Relaxed structures from a DFT study of these cases:
- an N vacancy with added 2 H near the interface of Si3N4 on Si(001)
- an N vacancy near the interface of Si3N4 on Si(001)

They can include metastable forms and reference structures, such as a clean host or a free molecule. Learned potentials proposed many of the starting structures, and made any amorphous part.

A periodic cell (H20N71Si163, charge +3), relaxed in r2SCAN:
254
Lattice="11.5491 0 0 0 11.5491 0 0.5542 0.4135 28.1478" pbc="T T T"
N 6.834 3.529 0.021
Si 6.533 8.952 0.033
N 11.386 4.998 0.101
N 6.536 10.644 0.12
H 0.058 5.979 0.232
N 4.011 3.913 0.473
N 4.132 0.213 0.566
Si 9.695 0.437 0.79
Si 9.904 4.531 0.973
Si 9.694 8.46 0.95
Si 2.452 3.436 1.136
Si 5.619 3.792 1.212
Si 2.523 11.52 1.222
Si 2.792 7.722 1.33
Si 5.622 11.415 1.404
Si 5.191 7.832 1.543
Si 9.942 2.348 2.237
Si 2.107 5.661 2.356
Si 9.746 6.378 2.381
Si 5.865 5.805 2.51
Si 9.612 10.177 2.499
Si 5.976 1.914 2.583
Si 2.138 9.63 2.585
Si 2.245 1.798 2.719
Si 5.698 9.67 2.933
Si 8.015 2.156 3.739
Si 0.165 6.046 3.698
Si 0.185 2.14 3.796
Si 7.855 6.047 3.775
Si 0.076 9.883 3.772
Si 3.952 5.766 3.895
Si 7.798 9.856 3.963
Si 4.131 1.929 4.058
Si 3.817 9.746 4.222
Si 0.168 4.108 5.124
Si 7.917 4.078 5.13
Si 0.15 0.221 5.21
Si 7.884 0.271 5.247
Si 0.152 7.922 5.152
Si 4.037 3.924 5.317
Si 3.953 7.696 5.327
Si 7.842 7.884 5.253
Si 3.998 0.118 5.51
Si 9.819 4.058 6.527
Si 9.799 0.183 6.616
Si 2.054 4.034 6.571
Si 6.015 4.032 6.574
Si 5.927 7.85 6.619
Si 2.01 7.862 6.612
Si 9.797 7.866 6.562
Si 2.001 0.208 6.696
Si 6.005 0.188 6.703
Si 9.812 2.153 7.932
Si 9.811 5.951 7.945
Si 5.977 2.147 7.998
Si 2.036 2.156 7.996
Si 2.058 5.938 7.96
Si 5.967 5.931 7.974
Si 2.069 9.777 7.983
Si 5.979 9.764 8.004
Si 9.81 9.776 7.965
Si 4.005 2.163 9.301
Si 7.914 2.158 9.33
Si 11.712 5.947 9.34
Si 4.006 5.969 9.29
Si 7.894 5.955 9.326
Si 4.014 9.779 9.318
Si 11.687 2.159 9.361
Si 7.902 9.75 9.366
Si 11.716 9.753 9.364
Si 4.016 0.194 10.6
Si 7.923 0.2 10.628
Si 11.731 0.186 10.636
Si 3.998 4.078 10.68
Si 7.897 4.066 10.729
Si 11.729 4.072 10.746
Si 4.017 7.851 10.705
Si 7.897 7.823 10.755
Si 11.741 7.827 10.754
Si 5.959 0.22 11.908
Si 2.109 0.216 11.975
Si 5.919 4.094 12.034
Si 9.834 11.708 12.008
Si 2.12 4.095 12.107
Si 9.819 4.088 12.112
Si 2.126 7.833 12.136
Si 5.929 7.835 12.09
Si 9.824 7.788 12.133
Si 5.907 2.122 13.281
Si 9.88 2.1 13.329
Si 2.089 9.86 13.336
Si 5.996 9.87 13.265
Si 2.14 2.122 13.367
Si 9.821 9.775 13.361
Si 5.909 5.922 13.54
Si 2.148 5.936 13.621
Si 9.845 5.918 13.628
Si 7.869 2.033 14.502
Si 4.071 10.01 14.569
Si 11.798 2.113 14.729
Si 7.875 9.744 14.671
Si 11.729 9.81 14.725
Si 4.046 2.139 14.758
Si 7.825 5.857 14.912
Si 4.062 5.932 15.093
Si 11.804 5.916 15.063
Si 7.871 11.736 15.892
Si 7.895 3.749 16.04
Si 4.154 8.216 15.98
Si 4.024 0.257 16.13
Si 7.79 7.871 16.14
Si 11.666 11.744 16.054
Si 11.852 8.005 16.244
Si 11.818 3.856 16.352
Si 4.068 3.761 16.482
H 9.597 9.796 17.145
Si 9.682 0.683 17.284
Si 9.772 3.15 17.295
Si 9.748 8.308 17.31
Si 2.375 8.684 17.382
Si 6.053 11.725 17.362
Si 2.018 11.755 17.443
Si 5.946 8.574 17.465
Si 6.215 3.203 17.619
Si 1.992 3.289 18.008
N 6.124 10.176 18.156
N 2.116 10.211 18.299
N 6.29 1.558 18.443
H 4.179 4.896 18.41
N 2.815 7.403 18.511
N 1.681 1.583 18.564
H 11.598 7.184 18.734
N 5.691 7.521 18.83
N 9.622 3.96 18.86
N 6.622 4.329 18.931
H 6.846 10.144 18.888
H 6.495 6.974 19.124
N 4.174 5.193 19.395
Si 1.341 7.246 19.424
Si 9.885 11.159 19.404
Si 11.134 4.605 19.535
Si 4.22 6.98 19.461
N 11.088 9.896 19.456
Si 9.777 8.715 19.619
Si 8.148 4.052 19.686
Si 1.202 10.076 19.809
Si 0.731 1.284 20.047
N 8.704 10.085 20.116
N 10.617 0.894 20.228
Si 6.382 1.666 20.21
Si 2.601 4.749 20.164
H 10.01 1.703 20.32
Si 5.477 4.283 20.25
N 0.469 2.948 20.54
H 1.428 3.311 20.486
N 1.546 8.602 20.505
N 7.754 2.623 20.647
N 1.745 6.155 20.628
N 5.067 2.708 20.679
N 1.522 11.463 20.838
H 6.138 8.77 20.923
H 3.97 10.261 20.86
N 9.23 7.767 20.982
N 8.326 5.052 21.088
N 4.084 7.141 21.201
N 10.864 5.117 21.26
N 5.941 0.553 21.485
Si 2.467 7.609 21.503
Si 8.311 9.228 21.603
N 5.773 5.142 21.691
H 6.542 5.8 21.671
Si 9.517 6.169 21.697
N 6.585 9.222 21.72
N 3.157 4.368 21.79
N 3.953 10.388 21.874
Si 8.277 3.59 21.996
Si 11.201 3.572 21.98
Si 4.849 1.785 22.144
Si 2.619 11.453 22.233
N 3.126 1.575 22.327
N 9.78 2.782 22.329
Si 4.274 5.709 22.252
Si 5.661 10.565 22.288
H 11.549 8.769 22.51
Si 2.506 3.115 22.833
H 11.009 11.515 22.784
N 11.257 7.955 23.041
N 0.802 3.091 23.137
N 2.35 8.033 23.078
N 8.927 9.537 23.229
N 9.231 6.424 23.425
N 7.99 3.793 23.702
N 8.203 0.939 23.832
N 5.408 2.028 23.797
Si 9.772 8.081 23.834
N 2.072 10.816 23.797
N 10.869 11.508 23.793
Si 9.107 2.397 23.864
N 4.193 5.949 23.94
Si 1.049 7.414 23.935
N 6.024 10.818 23.991
N 1.329 5.774 24.078
H 4.416 7.901 24.23
Si 9.203 11.075 24.166
Si 2.638 9.217 24.279
Si 6.568 0.878 24.426
N 3.053 3.53 24.374
H 0.571 5.252 24.509
Si 8.366 5.312 24.486
N 4.272 8.812 24.655
Si 11.98 2.752 24.781
Si 2.793 5.206 24.76
Si 0.773 11.528 24.76
N 7.016 6.28 24.901
N 10.278 2.507 25.028
Si 5.471 5.629 25.042
Si 4.443 2.787 25.064
N 1.376 8.422 25.309
Si 5.525 9.758 25.271
N 1.28 1.484 25.484
N 10.07 8.393 25.552
N 5.209 4.124 25.798
N 8.786 10.836 25.845
N 11.936 4.07 25.88
N 9.1 4.867 26.009
N 11.866 10.71 26.139
N 6.556 1.003 26.173
Si 10.295 3.703 26.225
Si 11.638 9.03 26.249
N 3.901 1.713 26.298
N 6.958 8.832 26.28
Si 8.793 9.224 26.348
N 2.786 5.334 26.494
Si 6.749 7.066 26.455
N 4.727 10.562 26.517
N 5.171 6.506 26.591
Si 2.28 1.704 26.911
Si 5.016 0.619 26.985
H 3.998 10.03 26.974
Si 7.982 11.936 27.015
Si 4.415 5.049 27.08
Si 1.392 4.555 27.152
H 10.243 3.242 27.616
Si 8.566 5.072 27.673
N 7.782 6.577 27.693
Si 11.979 11.058 27.817
N 9.022 1.316 27.898
N 2.037 3.162 27.925
H 2.96 8.313 28.048
N 11.585 9.234 28.02
N 2.009 11.879 27.984
H 7.71 2.97 28.095
H 8.374 7.306 28.079
N 8.819 9.008 28.061

A periodic cell (H20N71Si163, charge +3), relaxed in r2SCAN:
254
Lattice="11.5491 0 0 0 11.5491 0 0.5542 0.4135 28.1478" pbc="T T T"
N 6.8 3.53 -0.002
N 11.343 5.041 0.037
Si 6.549 8.963 0.097
N 6.53 10.652 0.113
H 0.052 6.003 0.228
N 3.993 3.961 0.426
N 4.137 0.244 0.559
Si 9.686 0.471 0.801
Si 9.892 4.555 0.972
Si 9.698 8.461 0.996
Si 2.437 3.497 1.133
Si 5.593 3.813 1.198
Si 2.532 11.543 1.245
Si 2.788 7.749 1.329
Si 5.624 11.439 1.413
Si 5.181 7.839 1.561
Si 9.949 2.377 2.221
Si 2.102 5.688 2.345
Si 9.749 6.384 2.378
Si 5.863 5.811 2.51
Si 9.61 10.216 2.486
Si 5.968 1.941 2.575
Si 2.151 9.66 2.583
Si 2.252 1.835 2.698
Si 5.703 9.697 2.929
Si 8.016 2.177 3.725
Si 0.167 6.066 3.706
Si 0.188 2.161 3.789
Si 7.854 6.055 3.776
Si 0.085 9.9 3.769
Si 3.949 5.782 3.893
Si 7.809 9.862 3.96
Si 4.129 1.945 4.058
Si 3.829 9.746 4.227
Si 0.177 4.118 5.113
Si 7.922 4.088 5.124
Si 0.159 7.939 5.143
Si 0.16 0.237 5.197
Si 7.885 0.284 5.23
Si 7.844 7.896 5.245
Si 4.042 3.938 5.309
Si 3.948 7.712 5.327
Si 4.001 0.134 5.498
Si 9.826 4.067 6.519
Si 9.806 0.191 6.602
Si 2.059 4.04 6.569
Si 6.017 4.041 6.57
Si 2.017 7.857 6.617
Si 5.931 7.85 6.615
Si 9.806 7.868 6.554
Si 2.009 0.211 6.693
Si 6.01 0.197 6.694
Si 9.819 2.159 7.919
Si 9.819 5.956 7.936
Si 2.043 2.161 7.991
Si 5.984 2.156 7.991
Si 2.059 5.941 7.963
Si 5.976 5.94 7.973
Si 2.074 9.777 7.981
Si 5.986 9.77 7.995
Si 9.815 9.778 7.951
Si 4.013 2.161 9.3
Si 7.924 2.156 9.322
Si 11.718 5.938 9.339
Si 4.014 5.964 9.293
Si 7.905 5.951 9.321
Si 4.025 9.784 9.317
Si 11.693 2.158 9.356
Si 7.913 9.75 9.359
Si 11.723 9.753 9.357
Si 4.033 0.196 10.608
Si 7.935 0.2 10.624
Si 11.732 0.182 10.633
Si 4.013 4.074 10.685
Si 7.908 4.066 10.724
Si 11.73 4.069 10.748
Si 11.74 7.822 10.747
Si 4.03 7.852 10.708
Si 7.908 7.818 10.75
Si 5.983 0.215 11.916
Si 2.114 0.209 11.969
Si 5.937 4.079 12.037
Si 9.844 11.702 12.01
Si 2.126 4.084 12.102
Si 9.825 4.079 12.111
Si 2.127 7.833 12.125
Si 5.948 7.826 12.093
Si 9.833 7.786 12.134
Si 5.946 2.114 13.298
Si 9.884 2.096 13.335
Si 2.083 9.856 13.336
Si 6.013 9.862 13.271
Si 2.171 2.11 13.365
Si 9.812 9.77 13.37
Si 5.932 5.907 13.544
Si 2.169 5.929 13.607
Si 9.843 5.91 13.626
Si 7.906 2.039 14.544
Si 4.074 9.972 14.547
Si 4.081 2.132 14.745
Si 11.817 2.08 14.709
Si 7.88 9.744 14.695
Si 11.72 9.798 14.729
Si 7.843 5.861 14.932
Si 11.817 5.915 15.03
Si 4.077 5.923 15.079
Si 7.865 11.735 15.93
Si 4.145 8.193 15.982
Si 7.958 3.766 16.087
Si 11.619 11.74 16.07
Si 4.042 11.769 16.091
Si 7.757 7.873 16.171
Si 11.816 7.977 16.238
Si 11.863 3.834 16.313
Si 4.148 3.77 16.458
H 9.613 9.798 17.197
Si 9.665 0.704 17.341
Si 9.723 8.301 17.323
Si 2.02 11.613 17.332
Si 9.865 3.207 17.354
Si 2.329 8.598 17.353
Si 6.036 11.702 17.376
Si 5.903 8.548 17.503
Si 6.245 3.234 17.619
Si 2.169 3.255 17.829
N 6.077 10.158 18.211
N 2.099 10.144 18.293
N 6.26 1.563 18.442
N 2.759 7.356 18.52
N 1.887 1.482 18.589
N 5.641 7.455 18.849
N 9.808 4.135 18.931
N 6.686 4.361 18.935
H 11.611 7.494 18.919
H 6.85 10.126 18.89
H 6.4 6.789 18.967
H 2.772 1.385 19.11
N 4.115 5.1 19.368
Si 4.154 6.812 19.376
Si 9.888 11.145 19.434
Si 1.39 7.29 19.511
N 11.08 9.879 19.518
Si 9.769 8.686 19.635
Si 8.213 4.103 19.697
Si 1.183 10.066 19.796
Si 2.633 4.388 19.914
Si 11.23 4.477 19.881
N 1.232 5.574 19.938
Si 0.715 1.369 20.108
N 10.635 0.919 20.222
Si 6.388 1.679 20.181
Si 5.443 4.342 20.184
N 8.71 10.073 20.157
H 9.998 1.708 20.288
N 0.523 3.061 20.509
N 7.804 2.607 20.598
N 1.648 8.627 20.588
N 5.107 2.737 20.698
H 4.019 10.446 20.737
H 6.218 8.794 20.839
N 1.522 11.492 20.828
H 1.049 5.641 20.964
N 9.241 7.744 21.014
N 8.334 5.038 21.138
N 3.829 7.111 21.097
N 5.853 0.498 21.436
N 10.864 5.093 21.468
Si 3.002 8.488 21.627
Si 8.343 9.204 21.64
N 2.961 4.361 21.663
N 5.661 5.192 21.651
H 6.412 5.862 21.741
N 6.597 9.174 21.71
N 3.864 10.181 21.721
Si 9.485 6.168 21.783
Si 8.282 3.55 22.003
Si 11.203 3.453 22.043
Si 4.87 1.793 22.143
Si 4.101 5.701 22.148
N 3.149 1.545 22.266
N 9.762 2.704 22.341
Si 5.724 10.527 22.291
Si 2.557 11.471 22.262
H 11.525 8.824 22.5
Si 2.471 3.09 22.766
H 11.004 11.554 22.815
N 11.291 7.996 23.036
N 0.8 2.942 23.142
N 2.438 8.242 23.132
N 8.94 9.527 23.253
N 9.248 6.44 23.482
N 7.995 3.783 23.698
N 8.195 0.92 23.834
N 5.407 2.013 23.784
N 4.131 5.964 23.85
N 2.108 10.873 23.841
N 10.876 11.503 23.824
Si 9.093 2.381 23.899
N 1.363 5.827 23.942
Si 1.133 7.492 23.869
Si 9.815 8.086 23.877
N 6.017 10.805 23.974
Si 9.209 11.067 24.199
N 3.058 3.53 24.28
H 0.549 5.341 24.312
H 4.389 7.904 24.318
Si 6.565 0.875 24.44
Si 8.345 5.309 24.508
Si 2.661 9.286 24.461
Si 2.771 5.202 24.706
N 4.306 8.835 24.714
Si 11.973 2.746 24.812
N 6.986 6.284 24.85
Si 0.771 11.559 24.808
N 10.272 2.512 25.045
Si 4.426 2.799 25.04
Si 5.425 5.66 24.963
N 1.386 8.418 25.338
Si 5.575 9.761 25.323
N 1.274 1.504 25.529
N 10.088 8.407 25.577
N 5.178 4.158 25.73
N 11.935 4.129 25.807
N 8.783 10.834 25.86
N 9.077 4.862 26.012
N 6.554 1.011 26.166
Si 10.305 3.736 26.227
N 11.898 10.705 26.162
N 3.893 1.749 26.289
N 6.96 8.838 26.258
Si 11.646 9.031 26.298
N 2.766 5.343 26.428
Si 6.72 7.074 26.418
Si 8.791 9.223 26.378
N 5.13 6.539 26.508
N 4.71 10.608 26.492
Si 7.983 0.4 27.036
Si 5.008 0.657 26.995
Si 2.28 1.735 26.953
Si 4.396 5.078 27.034
Si 1.371 4.591 27.119
H 4.087 10.037 27.051
H 10.338 3.263 27.608
N 7.749 6.577 27.648
Si 8.539 5.074 27.685
Si 11.981 11.086 27.85
N 9.025 1.35 27.875
N 2.015 3.208 27.91
H 2.978 8.351 28.04
N 11.583 9.25 28.046
N 2.019 11.902 27.997
H 7.703 2.978 28.114
H 8.316 7.308 28.068
N 8.818 8.995 28.078

A periodic cell (H20N71Si163, charge +3), relaxed in r2SCAN:
254
Lattice="11.5491 0 0 0 11.5491 0 0.5542 0.4135 28.1478" pbc="T T T"
N 6.865 3.538 0.022
Si 6.568 8.961 0.046
N 11.403 5.009 0.102
N 6.563 10.652 0.128
H 0.087 5.984 0.253
N 4.037 3.936 0.487
N 4.16 0.214 0.581
Si 9.725 0.44 0.814
Si 9.924 4.534 0.971
Si 9.723 8.466 0.962
Si 2.476 3.449 1.144
Si 5.649 3.8 1.216
Si 2.547 11.521 1.228
Si 2.808 7.724 1.318
Si 5.648 11.415 1.421
Si 5.207 7.834 1.535
Si 9.963 2.358 2.236
Si 2.121 5.663 2.343
Si 9.757 6.381 2.374
Si 5.881 5.81 2.505
Si 9.63 10.184 2.503
Si 5.993 1.919 2.582
Si 2.155 9.632 2.572
Si 2.263 1.801 2.711
Si 5.712 9.667 2.932
Si 8.031 2.153 3.733
Si 0.177 6.036 3.689
Si 0.202 2.136 3.793
Si 7.866 6.042 3.768
Si 0.095 9.874 3.767
Si 3.963 5.763 3.884
Si 7.813 9.843 3.958
Si 4.145 1.923 4.055
Si 3.829 9.732 4.215
Si 0.173 4.102 5.113
Si 7.917 4.075 5.12
Si 0.155 7.913 5.137
Si 0.157 0.213 5.198
Si 7.885 0.264 5.232
Si 7.843 7.878 5.244
Si 4.035 3.921 5.304
Si 3.945 7.69 5.317
Si 3.996 0.112 5.496
Si 9.819 4.042 6.512
Si 9.798 7.843 6.543
Si 9.8 0.166 6.597
Si 2.053 4.016 6.565
Si 6.011 4.019 6.563
Si 2.009 7.832 6.604
Si 5.923 7.827 6.6
Si 2.003 0.192 6.688
Si 6.003 0.173 6.685
Si 9.797 2.135 7.912
Si 9.8 5.935 7.926
Si 9.797 9.754 7.938
Si 2.019 2.139 7.987
Si 5.959 2.132 7.979
Si 2.038 5.92 7.956
Si 5.952 5.92 7.963
Si 5.963 9.746 7.978
Si 2.05 9.754 7.965
Si 3.99 2.138 9.291
Si 7.897 2.128 9.309
Si 11.665 2.131 9.346
Si 3.991 5.945 9.282
Si 7.885 5.93 9.303
Si 11.691 5.915 9.329
Si 7.887 9.714 9.329
Si 11.696 9.723 9.339
Si 3.999 9.753 9.292
Si 3.986 0.163 10.58
Si 7.885 0.159 10.591
Si 11.685 11.7 10.614
Si 7.867 4.043 10.7
Si 11.685 4.043 10.731
Si 3.978 4.056 10.671
Si 3.993 7.836 10.692
Si 7.875 7.8 10.729
Si 11.703 7.802 10.735
Si 2.067 0.176 11.938
Si 5.932 11.709 11.881
Si 5.905 4.061 12.019
Si 9.784 11.647 11.975
Si 9.775 4.047 12.092
Si 2.081 4.064 12.072
Si 2.087 7.818 12.107
Si 5.915 7.805 12.064
Si 9.791 7.769 12.12
Si 5.892 2.068 13.236
Si 9.782 2.041 13.279
Si 2.104 2.084 13.318
Si 2.032 9.838 13.325
Si 5.977 9.824 13.263
Si 9.766 9.744 13.375
Si 5.892 5.904 13.518
Si 2.1 5.914 13.572
Si 9.768 5.892 13.595
Si 7.817 1.973 14.517
Si 4.029 9.94 14.528
Si 11.718 2.039 14.613
Si 4.029 2.096 14.666
Si 7.833 9.709 14.709
Si 11.679 9.808 14.741
Si 7.782 5.847 14.932
Si 4.016 5.899 15.019
Si 11.735 5.906 14.984
Si 7.802 3.72 16.028
Si 4.04 8.154 15.96
Si 7.841 11.693 15.953
Si 4.056 11.757 16.036
Si 11.603 11.772 16.072
Si 11.677 3.801 16.158
Si 7.698 7.849 16.207
Si 11.701 7.968 16.231
Si 4.072 3.752 16.354
H 9.588 9.868 17.106
Si 9.646 0.732 17.342
Si 9.695 3.193 17.273
Si 2.206 8.631 17.31
Si 2.064 11.67 17.281
Si 9.656 8.389 17.368
Si 6.011 11.643 17.398
Si 2.015 3.366 17.489
Si 5.779 8.464 17.491
Si 6.12 3.171 17.611
H 2.448 6.377 17.807
N 5.988 10.074 18.201
N 2.135 10.165 18.215
N 6.214 1.512 18.453
N 2.049 1.634 18.465
N 2.521 7.173 18.457
N 5.427 7.28 18.73
H 3.011 1.651 18.841
N 9.551 4.09 18.811
N 6.449 4.308 18.924
H 6.688 10.038 18.949
H 6.261 6.846 19.118
H 11.314 7.49 19.093
Si 11.026 4.873 19.431
N 3.75 4.926 19.494
Si 4.034 6.649 19.479
N 11.182 10.036 19.526
Si 10.045 11.348 19.501
Si 8.024 4.126 19.646
Si 1.121 7.219 19.611
Si 9.848 8.874 19.668
Si 1.312 10.152 19.784
H 10.345 2.022 19.932
N 10.938 1.202 20.028
Si 1.061 1.546 20.076
Si 6.375 1.664 20.223
Si 5.203 4.202 20.181
N 8.857 10.285 20.261
N 1.706 8.654 20.439
N 1.015 3.294 20.513
Si 2.308 4.64 20.547
N 7.739 2.671 20.603
N 4.987 2.606 20.674
N 1.648 6.214 20.833
N 1.717 11.578 20.766
H 4.041 10.245 20.898
N 8.279 5.126 21.045
N 9.252 7.862 20.974
H 6.147 8.653 21.088
N 10.819 5.176 21.187
N 4.079 7.083 21.185
N 6.014 0.569 21.543
H 6.534 5.618 21.53
Si 2.523 7.654 21.532
N 5.702 5.042 21.603
Si 8.37 9.312 21.643
Si 9.478 6.236 21.667
N 6.647 9.257 21.733
Si 8.336 3.631 21.928
Si 11.33 3.644 21.885
N 4.019 10.388 21.908
N 3.136 4.367 21.996
Si 4.895 1.783 22.205
N 9.873 2.859 22.237
Si 4.294 5.674 22.282
Si 5.722 10.584 22.325
Si 2.698 11.461 22.273
N 3.183 1.562 22.451
H 11.598 8.873 22.629
H 11.055 11.529 22.797
Si 2.528 3.079 22.957
N 0.817 3.081 23.133
N 11.301 8 23.055
N 2.392 8.073 23.099
N 8.972 9.573 23.269
N 9.25 6.469 23.401
N 8.063 3.823 23.633
N 8.258 0.974 23.818
N 5.465 2.074 23.837
Si 9.18 2.429 23.788
Si 9.811 8.11 23.85
N 2.096 10.817 23.804
N 10.91 11.534 23.803
N 4.235 5.956 23.964
Si 1.091 7.436 23.951
N 6.076 10.849 24.022
N 1.356 5.795 24.106
H 4.464 7.919 24.241
Si 9.245 11.111 24.19
Si 2.683 9.233 24.316
Si 6.627 0.915 24.45
N 3.053 3.525 24.49
Si 8.399 5.333 24.461
H 0.604 5.287 24.572
N 4.324 8.832 24.664
Si 11.999 2.765 24.788
Si 2.825 5.225 24.791
Si 0.809 11.543 24.777
N 7.047 6.29 24.896
N 10.302 2.531 24.997
Si 4.482 2.803 25.121
Si 5.506 5.643 25.067
N 1.419 8.438 25.331
Si 5.577 9.774 25.292
N 1.306 1.498 25.49
N 10.107 8.408 25.566
N 5.242 4.148 25.836
N 11.956 4.082 25.887
N 8.823 10.863 25.859
N 9.12 4.881 25.985
N 11.895 10.721 26.149
N 6.599 1.026 26.194
Si 10.309 3.715 26.209
N 3.94 1.707 26.323
N 7.002 8.848 26.276
Si 11.675 9.042 26.27
Si 8.829 9.246 26.358
N 2.81 5.382 26.523
Si 6.793 7.085 26.455
N 4.768 10.568 26.531
N 5.213 6.534 26.603
Si 2.313 1.716 26.92
Si 8.018 0.405 27.041
Si 5.059 0.622 27.009
H 4.064 10.024 27.013
Si 4.439 5.089 27.107
Si 1.418 4.571 27.16
H 10.23 3.228 27.587
Si 8.594 5.078 27.662
N 7.828 6.59 27.686
Si 12.007 11.074 27.831
N 9.056 1.329 27.921
N 2.07 3.177 27.921
H 2.981 8.319 28.035
N 11.617 9.246 28.033
N 2.038 11.889 27.985
H 7.745 2.981 28.106
H 8.422 7.314 28.077
N 8.851 9.022 28.067
